Relaxed structures from a DFT study of GaAlAs2 (P-4m2) with Be on 12.5% of the Ga sites (1.4×10²¹ cm⁻³); ordered alloy, periodic array of neutral dopants, at the undoped r2SCAN lattice

They can include metastable forms, forms that only their symmetry keeps from distorting, and reference structures, such as a clean host or a free molecule. Many lattices were held, and may come from another functional.

A doped cell (Al8BeGa7As16), relaxed in r2SCAN on the undoped crystal's lattice:
{"group": "I-42m", "cell": {"a": 11.354, "c": 11.338}, "sites": [["Al", "16j", 0.002, 0.2472, 0.2474], ["As", "8i", 0.1172, 0.1172, 0.1181], ["As", "8i", 0.1258, 0.1258, 0.6256], ["As", "16j", 0.1254, 0.3744, 0.374], ["Be", "2a", 0, 0, 0], ["Ga", "2b", 0, 0, 0.5], ["Ga", "4c", 0, 0.5, 0], ["Ga", "8i", 0.2468, 0.2468, 0.0023]]}
